Simulation summary

trigonal Ga3AlPSb3 (P3m1) was studied in HISS+SOC, where its theoretical band gap equals 0.49 eV.
A V_{Sr} (q = 0) center in tetragonal Sr2Fe2OSe2F2 (I4/mmm) (36 atoms/cell) was studied in r²SCAN, where its density of states within about 0.4 eV of the Fermi level equals 0.228 states/eV per atom, its spin polarisation near the Fermi level equals -85.83 %, its net spin moment of the cell equals 34 μB and its largest spin moment on one atom equals 3.582 μB.
A freestanding sheet of hexagonal nickel(IV) oxide (P63mc) (1-layer) was studied in HSE06+D3, where its mean distance to the nearest neighbour equals 1.848 Å, its height between the outermost atoms equals 1.868 Å and its lattice constant a equals 2.761 Å.
Within r2SCAN+SOC, an Au_{Ag} center in orthorhombic AgCu4Al3 (Pmma) (substituted fraction x = 1/4) (remark: doubtful: it includes the strain energy of another functional's geometry) is found to have a substitution energy of -0.61 eV.